DFT results

We ran r²SCAN on an ordered alloy with Re substituting for 1 of 16 Mo atoms in Mo (molybdenum) [Im-3m] (neutral Mo15Re cell of symmetry Pm-3m, in tension along [100], other stresses relaxed) and found that its strain energy at 13.8% tensile strain is 261.3 meV/atom and its strain energy at 15% tensile strain is 294.3 meV/atom. We ran r²SCAN on Ru [Fm-3m] (in tension along [221], other stresses relaxed) (remark: past the first instability in r2SCAN) and found that its strain energy at 17.5% tensile strain is 431.6 meV/atom. We ran r²SCAN on TiSi2 (titanium disilicide) [P6222] (C40 structure, in tension along [10-10], other stresses relaxed) and found that its strain energy at 1% tensile strain is 1.4 meV/atom, its strain energy at 2.5% tensile strain is 8.3 meV/atom, its strain energy at 5% tensile strain is 30.9 meV/atom, its strain energy at 7.5% tensile strain is 64.7 meV/atom, its strain energy at 10% tensile strain is 106.5 meV/atom and its strain energy at 12.5% tensile strain is 153.5 meV/atom. When Ga2O3 (gallium oxide) [R-3c] (corundum-type structure, in tension along [10-10], other stresses relaxed) is calculated with r²SCAN, the strain energy at 1% tensile strain is 0.8 meV/atom, the strain energy at 2.5% tensile strain is 5.2 meV/atom, the strain energy at 5% tensile strain is 19.6 meV/atom, the strain energy at 7.5% tensile strain is 40.5 meV/atom, the strain energy at 8.8% tensile strain is 52.3 meV/atom and the strain energy at 10% tensile strain is 64.5 meV/atom. We ran r²SCAN on WC [P-6m2] (WC-type structure, in uniaxial strain normal to (0001), lateral lattice held) and found that its strain energy at 1.2% tensile strain is 4.5 meV/atom, its strain energy at 3% tensile strain is 27.5 meV/atom, its strain energy at 6% tensile strain is 103.4 meV/atom, its strain energy at 9% tensile strain is 218.8 meV/atom and its strain energy at 12% tensile strain is 365.8 meV/atom. When an ordered alloy with Al on 1 of 8 In sites in InP [F-43m] (neutral In7AlP8 cell of symmetry F-43m, in tension along [111], other stresses relaxed) is calculated with r²SCAN, the strain energy at 15% tensile strain is 173.4 meV/atom, the strain energy at 16.3% tensile strain is 198.9 meV/atom, the strain energy at 17.5% tensile strain is 222.0 meV/atom, the strain energy at 18.8% tensile strain is 245.9 meV/atom and the strain energy at 20% tensile strain is 268.8 meV/atom. When ZrAl3 (zirconium trialuminide) [I4/mmm] (D023 structure, in tension along [001], other stresses relaxed) is calculated with r²SCAN, the strain energy at 1% tensile strain is 1.1 meV/atom, the strain energy at 2.5% tensile strain is 6.7 meV/atom, the strain energy at 5% tensile strain is 25.4 meV/atom, the strain energy at 7.5% tensile strain is 55.1 meV/atom, the strain energy at 10% tensile strain is 94.2 meV/atom and the strain energy at 12.5% tensile strain is 140.8 meV/atom. We ran GGA-PBEsol on Fe [Im-3m] (in tension along [110], other stresses relaxed) (remark: past the first instability in PBEsol) and found that its strain energy at 30% tensile strain is 501.9 meV/atom, its strain energy at 32.5% tensile strain is 562.1 meV/atom, its strain energy at 35% tensile strain is 622.2 meV/atom, its strain energy at 37.5% tensile strain is 681.8 meV/atom and its strain energy at 40% tensile strain is 740.3 meV/atom. When GeTe (germanium telluride) [R3m] (polar rhombohedral structure, in uniaxial strain normal to (10-10), lateral lattice held) is calculated with r²SCAN, the strain energy at 1.2% tensile strain is 1.1 meV/atom, the strain energy at 2.1% tensile strain is 3.1 meV/atom, the strain energy at 2.6% tensile strain is 4.4 meV/atom, the strain energy at 3% tensile strain is 5.9 meV/atom, the strain energy at 3.4% tensile strain is 7.3 meV/atom and the strain energy at 3.8% tensile strain is 8.5 meV/atom. We ran r²SCAN on BaTiO3 (barium titanate) [P4mm] (tetragonal perovskite structure, in shear on (011) along [100], other stresses relaxed) (remark: in r2SCAN the structure is unstable, or nearly so, even before it's strained) and found that its stored elastic energy under 1.4% shear deformation is -1.7 meV/atom, its stored elastic energy under 1.92% shear deformation is -1.1 meV/atom, its stored elastic energy under 2.4% shear deformation is -0.3 meV/atom, its stored elastic energy under 3.5% shear deformation is 2.0 meV/atom, its stored elastic energy under 7% shear deformation is 16.8 meV/atom and its stored elastic energy under 10.5% shear deformation is 41.7 meV/atom. We ran r²SCAN on TiAl (titanium aluminide) [P4/mmm] (L10 structure, in biaxial tension in (110), equal strains in the plane, free along its normal) (remark: past the first instability in r2SCAN) and found that its strain energy Es at biaxial strain ε = 6% is 77.9 meV/atom, its strain energy Es at biaxial strain ε = 8% is 133.6 meV/atom, its strain energy Es at biaxial strain ε = 10% is 201.0 meV/atom, its strain energy Es at biaxial strain ε = 12% is 278.4 meV/atom, its strain energy Es at biaxial strain ε = 14% is 363.8 meV/atom and its strain energy Es at biaxial strain ε = 16% is 455.4 meV/atom. When LiNbO3 [R3c] (LiNbO3-type structure, in biaxial tension in (11-20), equal strains in the plane, free along its normal) is calculated with r²SCAN (remark: past the first instability in r2SCAN), the strain energy Es at biaxial strain ε = 8% is 81.0 meV/atom, the strain energy Es at biaxial strain ε = 10% is 115.6 meV/atom, the strain energy Es at biaxial strain ε = 12% is 152.1 meV/atom, the strain energy Es at biaxial strain ε = 13.3% is 175.8 meV/atom, the strain energy Es at biaxial strain ε = 14% is 189.8 meV/atom and the strain energy Es at biaxial strain ε = 15% is 208.6 meV/atom. When V2AlC (vanadium aluminum carbide) [P63/mmc] (MAX-phase structure, in tension along [10-10], other stresses relaxed) is calculated with r²SCAN, the strain energy at 15% tensile strain is 186.0 meV/atom, the strain energy at 17.5% tensile strain is 235.6 meV/atom, the strain energy at 20% tensile strain is 286.8 meV/atom, the strain energy at 22.5% tensile strain is 339.1 meV/atom, the strain energy at 25% tensile strain is 391.8 meV/atom and the strain energy at 27.5% tensile strain is 444.5 meV/atom.